the cubic Rh3Fe(221) surface (Pm-3m) was studied in DFT-r2SCAN, where its E_vac − EF equals 4.63 eV.
triclinic Mo2O9S (P-1) was studied in DFT-r2SCAN, where its electronic contribution to the dielectric constant from r2SCAN equals 4.41.
hexagonal Hf2Se3 (P6_3/mmc) was studied in r2SCAN+rVV10, where its net spin moment equals 0.00 Bohr magnetons per atom.
Within DFT-r2SCAN, LiBa2B5O10 (P21/m) is found to have a self-trapped electron level depth of 2.93 eV and an EST (electron) of 0.89 eV.
Within r2SCAN+rVV10, hexagonal PbZn3PdHf9 (P6_3/mmc) is found to have an elongation of the Wulff shape of 1, an equilibrium morphology flatness of 1.08, a largest {hkl} Wulff area fraction of 38 %, a mean specific surface energy of the Wulff polyhedron of 1.76 J m⁻², a nanoparticle formation energy (size 5 nm) of 0.167 eV/atom and a sphericity of the equilibrium crystal shape of 0.96.
Cu4ZnSi2S7 (Cc) was studied in DFT-HSE06, where its theoretical bandgap energy equals 1.59 eV.
Within DFT-r2SCAN, a neutral N vacancy in Hf4TaN4 (I4/m) is found to have a net magnetic moment of the vacancy supercell relative to the pristine supercell of 0.00 Bohr magnetons.
Within r2SCAN+U, monoclinic Mg7Mo8O32 (C2) is found to have a net spin moment of 0.00 Bohr magnetons per atom.
Within r2SCAN+rVV10, monoclinic WTi5Pb18O36 (Cm) is found to have an E_f of -1.74 eV/atom.
Within r2SCAN+rVV10, double perovskite CdSr2TeO6 is found to have a K0 of 134 GPa.
orthorhombic GaLa12Si5 (Immm) was studied in r2SCAN+rVV10, where its K0 equals 44 GPa.
Fluorine on the oxygen site in orthorhombic lanthanum titanium oxynitride (P2_12_12_1) was studied in derived from HSE06+D3, and from a hydrogen-like model (on r2SCAN's band mass), and from the study of a defect (r2SCAN, against HSE06's band edges), where its ionized donor formation energy with the Fermi level at the conduction band minimum equals 1.45 eV.
Within DFT-r2SCAN, CaLaMgTaO6 (Pc) is found to have a net spin moment of 0.00 Bohr magnetons per atom.
Within r2SCAN+rVV10, reedmergnerite (NaSi3BO8) is found to have a K0 of 78 GPa. In experiments on it, the bulk modulus is 69 GPa (reedmergnerite, single crystal, high-pressure X-ray diffraction).
Within DFT-r2SCAN, the hexagonal CuPd2(0001) surface (P6_3/mmc) (slab: large) is found to have an adsorption energy E_ads of F at the r2SCAN level of 0.66 eV.
Within DFT-r2SCAN, orthorhombic ZnLaRbTe3 (Cmcm) is found to have an average volume per atom of 37.7 Å³ per atom.
rhombohedral PtNi (R-3m) was studied in DFT-r2SCAN, where its density equals 15.85 g/cm^3, its energy relative to the most stable decomposition products equals 109 meV/atom, its E_coh per atom equals 5.19 eV/atom and its density of states at the Fermi level equals 1.11 per eV per atom.
Within DFT-HSE06, TlBa2AlS4 (Pnma) is found to have a theoretical smallest direct band-gap energy Eg,dir of 3.85 eV and a theoretical band gap including spin-orbit coupling of 3.51 eV.
YBiO4 (C2/c) was studied in r2SCAN+rVV10, where its E_f equals -2.28 eV/atom.
Within r2SCAN+rVV10, orthorhombic ordered K0.5Li0.5BaOF2 (Cmc2_1) is found to have a net spin moment of 0.00 Bohr magnetons per atom.
orthorhombic In2Na3P3 (Cmc2_1) was studied in r2SCAN+rVV10, where its K0 equals 42 GPa.
RbNa2Ba2H5Br2 (I4/mmm) was studied in DFT-r2SCAN, where its density equals 3.58 g/cm^3, its energy relative to the most stable decomposition products equals 37 meV/atom and its E_coh per atom equals 2.75 eV/atom.
Sr2Eu2Te3 (R-3m) was studied in r2SCAN+rVV10, where its average volume per atom equals 38.4 Å³ per atom.
TaWSe4 (P2/m) was studied in r2SCAN+D4, where its average volume per atom equals 21.6 Å³ per atom.